[LAK ΔSCF on r²SCAN geometries] metal-insulator-metal stack (amorphous Al2O3, TaN(001) electrodes, O excess of 4.8 atoms/nm²), O atom (bonded to 2 Al at 1.72 to 1.74 Å and 1 La at 2.36 Å; bonded to the added La; 2.8 Å into the amorphous Al2O3 from the electrode's outer plane) at La on Ta's site (0.8 Å outside the electrode's outer plane) in a stack (remark: atoms' shifts narrowly missed their lab check; one small model of the interface; the stack has a lower, rebuilt form; includes a wider rearrangement of the stack; atoms move off their sites): O 1s CLS vs. the same atom with the defect absent = -0.45 eV
[HSE06 ΔSCF on r²SCAN+rVV10 geometries] bare Si(111), with adatoms and rest atoms (2×2), O atom (in C2H4O2; bonded to H and C) of reacted acetic acid (inserted into a surface Si-Si bond), coverage 0.65 per nm² (remark: not checked against measurements; the real surface's full reconstruction is left out; other products may be lower): O 1s core-level shift (CLS) from the O with H and C as bonded neighbors in an isolated AcOH molecule = -3.57 eV
[PBEsol ΔSCF on HSE06 geometries] SiO2 on Si(001), O atom (bonded to 2 Si at 1.60 to 1.67 Å with an angle of 156°; 3.5 Å from the defect's centre; 0.4 Å into the amorphous SiO2 from the interface) at a Si dangling bond (backed by three Si) (charge -1; 0.5 Å into the Si from the interface) in a stack (remark: atoms' shifts narrowly missed their lab check; one small model of the interface): O 1s CLS vs. the same atom with the defect absent = -0.51 eV, initial-state O 1s binding energy shift relative to the same atom in the defect-free structure = -0.49 eV, final-state relaxation contribution to the O 1s BE shift vs. the same atom with no defect = -0.02 eV
[r²SCAN ΔSCF on r²SCAN+rVV10 geometries] β-Si3N4(0001) with 6.0 F and 6.0 NH per nm², O atom (bonded to C and Hf; accepting an H bond from N; one of 4 alike) of intact adsorbed Hf(OMe)4, coverage 0.67 per nm² (remark: not checked against measurements; at best metastable, as a reacted form is lower): ΔBE(O 1s) vs. O bonded to C and Hf in Hf(OMe)4(g) = -0.57 eV, initial-state part of the O 1s shift (relative to O bonded to C and Hf in gaseous Hf(OMe)4) = 0.35 eV, final-state (screening) part of the O 1s shift (relative to O bonded to C and Hf in gaseous Hf(OMe)4) = -0.92 eV
[r²SCAN ΔSCF] In-Zn-O in the amorphous phase (In:Zn at. ratio 5:1), O atom (of a hydroxyl; neighbours Zn at 2.25 Å (which has 4 O), In at 2.25 Å (4 O), In at 2.40 Å (6 O); H at 0.973 Å; 0.97 Å from the defect) at interstitial H (charge -1; as a hydroxyl; nearest metals Zn at 2.5 Å, Zn at 2.7 Å, In at 2.8 Å, In at 2.8 Å and In at 2.9 Å) (remark: a learned potential made the glass; it may ionize in a larger cell; metals trap two of the electrons, and in HSE06 such forms are almost never as stable as charge +1; without the cell's charged background, about 0.2 eV higher per unit of positive charge): ΔBE(O 1s) relative to the O mean in the defect-free film = 1.38 eV
[LAK ΔSCF on r²SCAN geometries] In-Zn-O in the amorphous phase (In:Zn at. ratio 1:3), O atom (neighbours Zn at 1.89 Å (which has 3 O), Zn at 2.07 Å (4 O), In at 2.17 Å (6 O), In at 2.26 Å (5 O); 2.56 Å from the defect) at an O vacancy (charge +2; the missing O was bonded to 1 In and 3 Zn; nearest metals Zn at 2.2 Å, Zn at 2.2 Å, In at 2.6 Å, Zn at 2.6 Å and Zn at 3.5 Å) (remark: not checked against measurements; a learned potential made the glass; without the cell's charged background, about 0.2 eV higher per unit of positive charge): ΔBE(O 1s) relative to the O mean in the defect-free film = 0.54 eV
[LAK ΔSCF on r²SCAN geometries] amorphous InGaZnO_x (In/Ga/Zn molar ratio 5/1/3), O atom (neighbours Ga at 1.89 Å (which has 5 O), In at 2.11 Å (4 O), In at 2.42 Å (6 O), In at 2.61 Å (6 O); 2.82 Å from the defect) at an O vacancy with one H 2.5 Å away (charge -1; as H on metal; the missing O was bonded to 2 In, 1 Ga and 1 Zn; the metals nearest to the vacant site are In at 1.8 Å, In at 1.9 Å, In at 2.7 Å, In at 3.3 Å and Ga at 3.6 Å) (remark: not checked against measurements; a learned potential made the glass; it may ionize in a larger cell; metals trap two of the electrons, and in HSE06 such forms are almost never as stable as charge +1; without the cell's charged background, about 0.2 eV higher per unit of positive charge): ΔBE(O 1s) relative to the O mean in the defect-free film = -1.14 eV
[PBEsol ΔSCF on HSE06 geometries] non-crystalline HfO2 layer over a non-crystalline InGaZnO4 underlayer, O atom (bonded to 2 Ga at 1.84 to 1.88 Å and 1 In at 2.07 Å; 4.5 Å from the defect's centre; 4.3 Å into the amorphous InGaZnO4 from the other interface) at an O vacancy (charge +2; 6.5 Å into the amorphous InGaZnO4 from the interface) in a stack (remark: atoms' shifts narrowly missed their lab check; one small model of the interface): E_B − ⟨E_B⟩ for O 1s (average taken inside the amorphous InGaZnO4 without the defect) = 0.45 eV, initial-state contribution to the O 1s core-level shift relative to the mean line position inside defect-free amorphous InGaZnO4 = 0.15 eV, O 1s binding energy shift arising from final-state effects, relative to the average line inside the amorphous InGaZnO4 in the absence of the defect = 0.30 eV